DFT results

| Formula | System | Method | Remark | Quadrupole coupling C_Q of ⁷¹Ga [MHz] | Field-gradient asymmetry η |
|---|---|---|---|---|---|
| amorphous oxide of In and Ga in the atomic ratio 1:2 | Ga atom (neighbours O at 1.79, 1.87, 1.99 and 2.24 Å; H at 1.63 Å; nearest metal Ga at 2.80 Å; 1.63 Å from the defect) at an O vacancy holding one H (charge +1; as H on metal; the missing O was bonded to 3 Ga; nearest metals Ga at 1.7 Å, Ga at 1.9 Å, Ga at 2.2 Å, In at 3.2 Å and Ga at 3.7 Å) | LAK on r2SCAN geometries | such values missed their lab check; a learned potential made the glass; includes a lasting rearrangement of the glass; the sign means little, as η is near 1 | 20.8 | 0.89 |